DFT results

## SrCa2Mg2Ga2 (R-3m)
r²SCAN results
principal component of the electric field gradient at the gallium site: 2.61 ×10²¹ V/m²
EFG asymmetry parameter η at the Ga site: 0.00
modulus of the gallium nuclear quadrupole coupling e²Qq/h: 10.8 MHz
highest zero-field quadrupole resonance frequency of the Ga nuclei: 5.41 MHz

## Hf3TiV8 (Cm)
r²SCAN results
principal component of the electric field gradient at the titanium site: -2.81 ×10²¹ V/m²
EFG asymmetry parameter η at the Ti site: 0.22
modulus of the titanium nuclear quadrupole coupling e²Qq/h: 16.8 MHz
highest zero-field quadrupole resonance frequency of the Ti nuclei: 3.58 MHz

## Fr2Zn3F8 (C2/m)
r²SCAN results
principal component of the electric field gradient at the francium site: -40.3 ×10²¹ V/m²
EFG asymmetry parameter η at the Fr site: 0.34

## Li2MnF6 (lithium hexafluoromanganate(IV)) (P-3m1)
r²SCAN+U results
principal component of the electric field gradient at the lithium site: -0.071 ×10²¹ V/m²
EFG asymmetry parameter η at the Li site: 0.45
modulus of the lithium nuclear quadrupole coupling e²Qq/h: 0.068 MHz
highest zero-field quadrupole resonance frequency of the Li nuclei: 0.035 MHz